Simulation summary

According to rev-vdW-DF2, PtHf2S2Se4 in Cm (+1% uniaxial strain along [001]) has an average volume per atom of 23.1 Å3/atom. According to rVV10, C5H5Cl3Hf in P21/m (at 1.5 GPa) has an average volume per atom of 13.3 Å3/atom. At the SevenNet-l3i5 (machine-learned potential) level, AlCo7 in Fm-3m (+0.8% biaxial strain in the (001) plane) shows an average volume per atom of 11.1 Å3/atom. According to BLYP, Mg3N2 in P-3m1 has an average volume per atom of 12.0 Å3/atom.